First-principles data

When a (100)-oriented Tm11Ce4S22 surface (C2/m) (outermost layer S, subsurface Tm) is calculated with r2SCAN meta-GGA, the work function is 3.8 eV.
When interstitial O in CaSe2O5 (Pbca) is calculated with DD-RSH-CAM, the transition level above valence band (-1/-2) is 3.27 eV and the transition level below conduction band (-1/-2) is 3.32 eV.